Crystal; Symmetry; Functional; Result
VMnCo4Ga2; R-3m; r²SCAN; "first-neighbor distance r(V–Co) 2.41 Å; first-neighbor distance r(Co–Ga) 2.45 Å; first-neighbor distance r(Mn–Co) 2.50 Å"
ZrCo6As4; P-6m2; r²SCAN; "first-neighbor distance r(Co–As) 2.27 Å; first-neighbor distance r(Zr–As) 2.84 Å"
MgPd3Sn3; R-3; r²SCAN; "first-neighbor distance r(Pd–Sn) 2.68 Å; first-neighbor distance r(Mg–Pd) 2.72 Å"
SrPd4Ag8; I4/mmm; r²SCAN; "first-neighbor distance r(Pd–Ag) 2.72 Å; distance between nearest silver atoms 2.82 Å; first-neighbor distance r(Sr–Ag) 3.26 Å"
SrLa8Co4; I4/m; r²SCAN; "first-neighbor distance r(La–Co) 2.65 Å; first-neighbor distance r(Sr–La) 4.09 Å"
VZn2In; P4/mmm; r²SCAN; "first-neighbor distance r(V–Zn) 2.82 Å; first-neighbor distance r(Zn–In) 2.82 Å"
MnZn6; Fm-3m; r²SCAN; first-neighbor distance r(Mn–Zn) 2.65 Å
C28H32O4S2; P-1; r²SCAN+rVV10; "first-neighbor distance r(C–H) 1.08 Å; first-neighbor distance r(C–O) 1.21 Å; distance between nearest carbon atoms 1.36 Å; first-neighbor distance r(C–S) 1.70 Å"
Cs2GeTe4; Pnma; r²SCAN+rVV10; "first-neighbor distance r(Ge–Te) 2.57 Å; first-neighbor distance r(Cs–Te) 3.85 Å"
Sc2ZrAl; I-4m2; r²SCAN; "first-neighbor distance r(Sc–Al) 3.06 Å; first-neighbor distance r(Sc–Zr) 3.06 Å"
C20H28Ag2N4O10S2; P-1; r²SCAN+rVV10; first-neighbor distance r(Ag–N) 2.27 Å
LiBF4·H2O; Pnna; r²SCAN; "first-neighbor distance r(H–O) 0.97 Å; first-neighbor distance r(B–F) 1.40 Å; first-neighbor distance r(Li–F) 2.00 Å"
MgIn5Te8; C2; r²SCAN+rVV10; "first-neighbor distance r(In–Te) 2.81 Å; first-neighbor distance r(Mg–Te) 2.81 Å"
Cs2FeSnBr6; Immm; r²SCAN+U+rVV10; "first-neighbor distance r(Fe–Br) 2.62 Å; first-neighbor distance r(Sn–Br) 2.90 Å; first-neighbor distance r(Cs–Br) 3.90 Å"
Nb2Cu3Al; P63/mmc; r²SCAN; "distance between nearest copper atoms 2.41 Å; first-neighbor distance r(Cu–Al) 2.47 Å; first-neighbor distance r(Nb–Cu) 2.85 Å"
ZrIrP; Pnma; r²SCAN; "first-neighbor distance r(Ir–P) 2.44 Å; first-neighbor distance r(Zr–P) 2.70 Å"
CsLiUP2S8; R-3c; r²SCAN+rVV10; "first-neighbor distance r(P–S) 2.03 Å; first-neighbor distance r(Li–S) 2.57 Å; first-neighbor distance r(U–S) 2.76 Å; first-neighbor distance r(Cs–S) 3.47 Å"
Ca2AcPaSe6; R3; r²SCAN+rVV10; "first-neighbor distance r(Pa–Se) 2.78 Å; first-neighbor distance r(Ca–Se) 2.87 Å; first-neighbor distance r(Ac–Se) 3.03 Å"
AgCd2WO6; C2/m; r²SCAN; "first-neighbor distance r(W–O) 1.87 Å; first-neighbor distance r(Cd–O) 2.12 Å; first-neighbor distance r(Ag–O) 2.14 Å"
Pd2RuO6; P42/mnm; r²SCAN; "first-neighbor distance r(Ru–O) 1.94 Å; first-neighbor distance r(Pd–O) 1.99 Å"
K3Zn2SnF9; P-3m1; r²SCAN; "first-neighbor distance r(Zn–F) 2.00 Å; first-neighbor distance r(Sn–F) 2.33 Å; first-neighbor distance r(K–F) 2.78 Å"
LaYRhGa; Amm2; r²SCAN; "first-neighbor distance r(La–Rh) 2.56 Å; first-neighbor distance r(Rh–Ga) 2.65 Å; first-neighbor distance r(Y–Ga) 2.95 Å"
C10H8N4O3S; P21; r²SCAN+rVV10; first-neighbor distance r(O–S) 1.44 Å
AgC4PN4F2; Pbcm; r²SCAN; "first-neighbor distance r(C–N) 1.15 Å; first-neighbor distance r(P–F) 1.60 Å; first-neighbor distance r(Ag–N) 2.22 Å"
Ta8Mn; I4/mmm; r²SCAN; "first-neighbor distance r(Ta–Mn) 2.80 Å; distance between nearest tantalum atoms 2.82 Å"
C24H22N4O6; P-1; r²SCAN+rVV10; "first-neighbor distance r(H–O) 1.00 Å; first-neighbor distance r(H–N) 1.01 Å; first-neighbor distance r(C–H) 1.08 Å; first-neighbor distance r(C–O) 1.25 Å; first-neighbor distance r(O–N) 1.31 Å; distance between nearest carbon atoms 1.37 Å"
K2SnF6·H2O; Fddd; r²SCAN; "first-neighbor distance r(O–H) 0.96 Å; first-neighbor distance r(Sn–F) 1.97 Å; first-neighbor distance r(K–F) 2.61 Å"
Ca2CoIn8; P4/mmm; r²SCAN; "first-neighbor distance r(Co–In) 2.71 Å; distance between nearest indium atoms 2.88 Å; first-neighbor distance r(Ca–In) 3.25 Å"
NaAlTeS; Cc; r²SCAN+rVV10; "first-neighbor distance r(Al–S) 2.25 Å; first-neighbor distance r(Al–Te) 2.62 Å; first-neighbor distance r(Na–S) 2.79 Å"
barium triselenide; C2/m; r²SCAN+rVV10; "distance between nearest selenium atoms 2.63 Å; first-neighbor distance r(Ba–Se) 3.37 Å"
CoCu2Al3; P4/mmm; r²SCAN; "first-neighbor distance r(Co–Al) 2.46 Å; first-neighbor distance r(Cu–Al) 2.55 Å"
TiVZn6; P4/mmm; r²SCAN; "first-neighbor distance r(V–Zn) 2.71 Å; distance between nearest zinc atoms 2.71 Å; first-neighbor distance r(Ti–Zn) 2.73 Å"